With r2SCAN, we obtain for NaPO3 (No. 2) a C24 of 4.0 GPa, a C25 of -0.5 GPa, a C26 of 0.1 GPa, a C34 of 6.7 GPa, a C35 of 9.0 GPa and a C36 of 2.6 GPa.
Calculations on NbBe3 (R-3m) with r2SCAN yield an interband part of Im ε(ω) at a photon energy of 3 eV of 20 and an interband part of Im ε(ω) at a photon energy of 5 eV of 7.5.
With r2SCAN+rVV10 shifted to the HSE06 gap, we obtain for ZnTi2Sn2O7 (No. 15) a lowest photon energy with direct absorption coefficient α_dir ≥ 1 μm⁻¹ of 4.24 eV, a calculated absorption onset relative to the band gap of 0.40 eV, a lowest photon energy with direct absorption coefficient α_dir ≥ 10 μm⁻¹ of 4.34 eV, a direct optical absorption coefficient α at λ = 589 nm of 0.00 per μm and an ideal solar cell efficiency η (thickness L = 0.5 μm, direct absorption) of 0.0 %.
Calculations on MgMnV2O6 (Cm) with HSE06 yield a maximum absolute site-projected moment within Mn spheres of 4.00 μ_B and a maximum absolute site-projected moment within V spheres of 0.76 μ_B.